First-principles data

Formula  Symmetry  Method  Result
pyrophanite (manganese titanate)  R-3, rhombohedral  a search for hops corrected in HSE06 (with a learned potential, which alone relaxed some or all structures)  HSE06 migration barrier of interstitial Cu along the lowest-energy path 1.133 eV
CaCd3O4  Cmmm  DFT-r2SCAN  atomic volume 13.2 Å^3/atom